DFT results

crystal	space group	system	theory	result
KAlMo2O8	P-3m1	neutral native Mo interstitial (Mo(i)), supercell size: 36 atoms	HSE06@PBE	calculated widest gap near the Fermi level 2.553 eV; calculated gap between filled and empty levels 1.269 eV; net spin moment of the cell 2 μB; largest spin moment on one atom 1.664 μB
3R-MoS2	R3m	freestanding sheet, 4 ML	r2SCAN+D3(BJ)-ATM	cleavage energy 0.32 J/m2
rock-salt HfN	Fm-3m	(001) surface, 11.3 Å film	GGA-PBE	surface energy 1.47 J/m2
InGaSe2	P63mc	-	PBE+D3(BJ)	electron effective mass 0.08 m_e
Li7Pb2	Cmmm	neutral Li-on-Pb antisite (next to 13 Li and 1 Pb), 36-atom cell, Pb-rich	r2SCAN meta-GGA	formation energy 1.87 eV
(001) orthorhombic PtSi surface	-	film 11.8 angstroms in thickness	PET-OMat-S (machine-learned potential)	surface energy 1.38 J/m2
TiSSe	P63mc	freestanding sheet, 4 ML	PBE+D3(BJ)	mean distance to the nearest neighbour 2.468 Å; height between the outermost atoms 21.34 Å; mean spacing of the layers 6.072 Å
ilmenite MgSnO3	-	-	rigid-ion Morse (force field)	volume 11.5 Å³/atom